DFT results

1. S6Se2Sn3Ti in R-3m, neutral sulfur vacancy (V_S), 24-atom cell, from the pure elements: DFT-LDA (remark: doubtful: it includes the strain energy of another functional's geometry) formation energy 1.04 eV
2. C2Hf4InSb in P-6m2: PET-OMat-S (machine-learned potential) (remark: without LO-TO splitting) highest Γ-point phonon frequency 579 cm-1
3. keatite (SiO2) in P43212, Zn substituting for Si (site 1 of 2), 1 in 12: HSE06 hybrid DFT a 7.453 Å, unit-cell edge length c 9.364 Å, average of the 4 shortest interatomic distances from the doping site 1.913 Å, volumetric strain based on volume per atom 1.190 %
4. zircon-type O4ScV, rhenium on the scandium site (Re_Sc), 1 in 6: r²SCAN+rVV10 substitution energy 8.79 eV
5. Cd8SSe3Te4 in P3m1, arsenic on the selenium site (As_Se) (site 2 of 3), 1 in 9: DFT (PBEsol) substitution energy 1.76 eV
6. BaCuSe3Y in P21/m, (010)-oriented surface, 8.2 Å film: DFT (PBEsol) ionization energy 4.74 eV
7. CoGeLi2S4 in Pc, phosphorus on the sulfur site (P_S) (site 1 of 4), 1 in 16: DFT (PBEsol) (remark: doubtful: the cell isn't fully relaxed) total spin moment per cell 11.06 μB, maximum local spin moment 2.098 μB
8. CaMg3 in P63/mmc: DFT (PBEsol) density of states within about 0.2 eV of the Fermi energy 0.628 states/eV per atom
9. Fe2Si in P-3m1, (11-20) surface, 5.8 Å film: DFT (PBEsol) density of states within about 0.2 eV of the Fermi energy 0.932 states/eV per atom, spin polarisation near the Fermi level -29.83 %, maximum local spin moment 2.497 μB
10. monoclinic Lu2O3 in C2/m, (100)-oriented surface, 11.2 Å film: HISS theoretical E_g^dir 5.391 eV; vs experiment: bulk Lu2O3 (Ia-3): band gap 5.5 eV
11. Al4InRh5 in P4/mmm, (101)-oriented surface, 8.7 Å film: DFT (PBEsol) density of states within about 0.2 eV of the Fermi energy 0.406 states/eV per atom
12. Ba2CaO6Re in I4/m, (100)-oriented surface, 8.8 Å film: optB88-vdW (remark: doubtful: it includes the strain energy of another functional's geometry) surface energy per unit area 1.26 J/m^2
13. Hf2SSe3 in P21/m, atomically thin sheet, 1 layer: rVV10 heat of formation -1.28 eV per atom
14. BaCuPdSb2 in P4/nmm, (100)-oriented surface, 7.0 Å film: r2SCAN meta-GGA avg. NN distance r_NN 2.794 Å, vertical distance between the film's topmost and bottommost nuclei 5.109 Å, minimum atomic pair distance r_min 2.582 Å
15. Mg2O4Pd in Imma, neutral magnesium vacancy (V_Mg) (4-fold site), 56-atom cell: r2SCAN meta-GGA average outward displacement of the defect's nearest neighbors 0.101 Å, largest displacement of a host atom 0.136 Å
16. Ge2Mn3 in R-3m: PET-OMat-S (machine-learned potential) bulk modulus 102 GPa
17. La5Ga2 in C2/c, (100) surface, 8.0 Å film: HSE06 hybrid DFT density of states within about 0.2 eV of the Fermi energy 0.849 states/eV per atom
18. Au3Pd2Sn2 in C2/m, (010)-oriented surface, 8.7 Å film: HSE06 hybrid DFT theoretical VBM–CBM gap 0.00 eV
19. S2V in Cmce: rev-vdW-DF2 density of states within about 0.4 eV of the Fermi energy 0.577 states/eV per atom, spin polarisation near the Fermi level -18.00 %, maximum local spin moment 0.650 μB
20. MnAsSe in P21/c, (001) surface, 10.7 Å film: DFT-LDA density of states within about 0.2 eV of the Fermi energy 0.565 states/eV per atom, spin polarisation near the Fermi level -32.73 %, maximum local spin moment 2.434 μB
21. Ca2N2Sr in P-3m1: DFT (PBEsol) theoretical E_g^dir 1.776 eV
22. Br4Cs2F2Ta in C2/m, (110)-oriented surface, 18.3 Å film: r²SCAN+rVV10+SOC density of states within about 0.2 eV of the Fermi energy 0.525 states/eV per atom
23. CuIr, slab model of the (100) surface, about 11 Å thick ({111} on the underlying cubic axes), with Al for the outermost Cu: HSE06 hybrid DFT theoretical VBM–CBM gap 0.00 eV
24. B2Pd2Pt in C2: DFT (PBEsol) density of states within about 0.4 eV of the Fermi energy 0.157 states/eV per atom, G_Hill 68.69 GPa, E_Hill 186.6 GPa, maximum phonon frequency at Γ (simulation cell) 622.5 cm-1, mixing enthalpy with respect to R-3c Pt3B2 and R-3c Pd3B2 -15.37 meV atom⁻¹, isotropic Poisson ratio (VRH) 0.358
25. CuGeO3 in P21/c: DFT (PBEsol) (remark: doubtful: two programs disagree under PBEsol) net magnetic moment μ 0.20 μB per atom
26. Cd3HgTe8Zn4 in R3m, gallium on the zinc site (Ga_Zn) (site 2 of 4), 1 in 12: r²SCAN+D3(BJ)-ATM (remark: doubtful: it includes the strain energy of another functional's geometry) substitution energy 1.15 eV
27. Ba2MgSr in P4mm, (110)-oriented surface, 12.0 Å film: DFT (PBEsol) surface energy per unit area 0.40 J/m^2
28. CFe3 in R-3c, boron on the carbon site (B_C), 1 in 8: r2SCAN meta-GGA density of states within about 0.4 eV of the Fermi energy 0.558 states/eV per atom, spin polarisation near the Fermi level -49.92 %, total spin moment per cell 54.3 μB, maximum local spin moment 2.395 μB
29. A15 Cr3Ge, cadmium on the germanium site (Cd_Ge), 1 in 8: PET-MAD-S 1.6 (machine-learned potential) substitution energy 3.21 eV
30. Fe6BGe2 in P-62m: SevenNet-0 (machine-learned potential) bulk modulus 166 GPa
31. AgCu2PS4 in Pmn21, gold on the silver site (Au_Ag), 1 in 4: r2SCAN meta-GGA substitution energy 0.72 eV
32. Mo3S5Te, neutral Mo vacancy (next to 6 S) in a sheet, 27-atom cell: MS0 (remark: doubtful) WF 4.94 eV